DFT results

According to PET-OMAD-S+D3(BJ) (machine-learned potential), ordered AlP$_{0.6}$As$_{0.4}$ [Imm2] has an incompressibility of 81 GPa.